Crystal & Space group & Case & Theory & Remark & Result \\
\hline
alpha-Al2O3 & - & carbon–zinc complex (C_O–Zn_Al), q = -1, S = 1, approximate C1 symmetry & hybrid DFT (HSE06) & - & net spin on all the Al atoms 0.14 electrons; net spin on all the C atoms 1.41 electrons; net spin on all the O atoms 0.36 electrons; net spin on all the Zn atoms 0.09 electrons \\
wurtzite AlN & P63mc & germanium–hydrogen complex (Ge_Al–H_i), Q = +1, S = 1/2, point group ~Cs & hybrid DFT (HSE06) & this charge is never the stable one & net spin on all the Al atoms 0.07 electrons; net spin on all the Ge atoms 0.00 electrons; net spin on all the H atoms 0.55 electrons; net spin on all the N atoms 0.39 electrons \\